Simulation summary

m-HfO$_{2}$ (010) slab in vacuum (P21/c, 12 cation layers), bare surfaces by one-shot HSE06 on r2SCAN+rVV10 orbitals and geometries (remark: not checked against measurements; the k-mesh can miss a band edge) => ionisation energy I (mean of top and bottom faces) 9.00 eV, electron affinity referenced to the mean vacuum level of the two surfaces 3.50 eV, computed VBM–CBM gap (counting any surface states) 5.50 eV
clean Si(001)-(2×1) under +1.5% biaxial strain, reaction As (adatom) + Si (top layer) → As (top layer) + Si (adatom) (an adatom's exchange into the top layer), 2.44 nm² surface cell by transition-state theory on r2SCAN+rVV10 (remark: not checked against measurements; a bare dimer is flat rather than buckled in some state; a structure isn't fully relaxed; on this stretched face a flat dimer may be lower; the path was followed in a higher electronic state) => log₁₀ of the first-order rate constant for barrier crossing at 400 °C, in s⁻¹ 4.4, log₁₀ of the first-order rate constant for barrier crossing at 600 °C, in s⁻¹ 6.4, log₁₀ of the first-order rate constant for barrier crossing at 800 °C, in s⁻¹ 7.6, log₁₀ of the first-order rate constant for barrier crossing at 1000 °C, in s⁻¹ 8.5
a-SiO$_{2}$ surface at a coverage of 4.1 OH/nm², band of the antisymmetric C-H stretch of CH3 bonded to C (2 modes per cell) at the reacting site after the step O-H* + Si(nPr)(OMe)3 → O-Si(nPr)(OMe)2* + MeOH, cell area 1.5 nm² by DFT (PBEsol) (remark: one small patch, and a learned potential made the glass; the product may have lower forms) => average bond length for the stretching mode 1.104 Å
gaseous CBrI2, name: bromodiiodomethyl radical by PBE0-D3(BJ)//ωB97X-D3(BJ) => adiabatic ionization energy 7.58 eV
*AlH$_{3}$ + *ScCl$_{3}$ → *AlH$_{3}$Cl + *ScCl$_{2}$ on the mixed Al/Sc-terminated Al$_{3}$Sc(111) surface by harmonic transition-state theory on RPBE//rev-vdW-DF2 (remark: the saddle is only one stage's, and another may be higher; DFT didn't follow the whole path) => log10 of the forward reaction rate per site in s⁻¹ at unit coverages and 200 °C 3.5, log10 of the forward reaction rate per site in s⁻¹ at unit coverages and 300 °C 5.3, log10 of the forward reaction rate per site in s⁻¹ at unit coverages and 400 °C 6.6
reaction Ni(acac)2* + H* → Ni(acac)* + Hacac* on Si-terminated NiSi2(111), Hacac: acetylacetone (enol), acac: acetylacetonate by harmonic transition-state theory on optB88-vdW//rev-vdW-DF2 (remark: the same calculation in rev-vdW-DF2 missed its lab check on barriers; the path may rise further; only an estimate, as no saddle converged) => log10 of the forward reaction rate per site in s⁻¹ at unit coverages and 200 °C 0.9, log10 of the forward reaction rate per site in s⁻¹ at unit coverages and 300 °C 2.5, log10 of the forward reaction rate per site in s⁻¹ at unit coverages and 400 °C 3.7, log10(k$_{rev}$/s⁻¹) at 300 °C, per site at unit coverages -6.8
gas-phase reaction TiCp2(NMe2)2 → TiCp2H(NMe2) + MeN=CH2 by transition-state theory on ωB97M-V//PBE0-D3(BJ) (remark: not checked against measurements) => log10 of the high-pressure-limit rate constant in s⁻¹ at 200 °C -10.9, log10 of the high-pressure-limit rate constant in s⁻¹ at 300 °C -6.8, log10 of the high-pressure-limit rate constant in s⁻¹ at 400 °C -3.9
L12 Pt3Ag (space group Pm-3m) by RPBE + Boltzmann transport with electron-phonon scattering (remark: the same calculation in r2SCAN missed its lab check) => resistivity due to electron-phonon scattering at 295 K 9.90 uOhm cm, phonon-limited electron mean free path at 295 K, calculated as ρλ divided by the phonon-limited resistivity 7.14 nm
InGaZnO4 (space group P2/m), Mg on Zn's site next to interstitial O, Ga and Zn ordered in rows, charge +1, spin 1/2, about Cs symmetry, nucleus: O with 2 Ga at 1.86 to 2.14 Å, 1 Mg at 1.97 Å and 1 Zn at 1.98 Å, 2.58 Å from the atom with the most spin, mean of 2 alike by r2SCAN on HSE06 geometries => ¹⁷O quadrupole coupling constant -2.73 MHz, atomic spin population (Voronoi partitioning) 0.046 electrons
Ir (space group Fm-3m), [11-2] shear on (111) at fixed hydrostatic p = 4 GPa, other σ$_{ij}$ relaxed, σ and ε taken with respect to the unsheared state at p by DFT (r2SCAN) (remark: past the first instability in r2SCAN) => true shear stress τ at γ = 12.2% 20.1 GPa, true shear stress τ at γ = 14% 20.8 GPa, true shear stress τ at γ = 15.1% 20.8 GPa, true shear stress τ at γ = 17.5% 20.3 GPa
clean Rh(111), C atom (bonded to H and 2 C, and to Rh of the surface; one of 6 alike) of intact adsorbed benzene, 1.01 nm⁻² coverage by RPBE ΔSCF on r2SCAN+rVV10 geometries (remark: its lab check passed, but had no case like this) => binding energy E$_{b}$ of the carbon 1s level with respect to the Fermi energy after calibration to one experimental line 284.30 eV
amorphous Al2O3 with 7.2 OH per nm², reaction C3H7Cl2Si* + H2 → C3H8Cl2Si + H* at a full inhibitor layer of trichloro(propyl)silane (bound by Si(nPr)Cl3 + H* → SiC3H7Cl2* + HCl; 2.7 per nm²), 1.11 nm² cell, gas at 10 Pa by transition-state theory on ωB97M-V//r2SCAN+rVV10 (remark: r2SCAN+rVV10 missed its lab check on layers' densities and losses; one patch of a glass that a learned potential made; other bonds change too; the slab has a lower form) => Arrhenius activation energy for product desorption into the gas phase at 250 °C 0.92 eV, log10[k$_{des}$(product) (s⁻¹)] at 250 °C 9.5